DFT results

the second intermediate in the aqueous oxidation of the Ga-P bond of Ga(OH)2(H2O)-PH2 (a cluster model of GaP) by H2O2 (1 further explicit water, etchant at 1 mol/L, multistep oxidation; at this point: with the bond whole and a new group other than water on the metal) was studied in B3LYP-D4/C-PCM, where its r(Ga–P_leaving) equals 2.671 Å.